Simulation summary

Formula	Symmetry	Case	Functional	D(E) averaged from about 0.4 eV below to about 0.4 eV above EF [states/eV per atom]
NbW₃Se₄Te₄	P3m1, trigonal	neutral W on the Se site (site 2 of 4), 36-atom simulation cell	r2SCAN+rVV10	0.340
La₉ScSn₂ intermetallic	P4/mmm, tetragonal	neutral La vacancy (site 4 of 4), 24-atom simulation cell	r2SCAN+SOC	1.249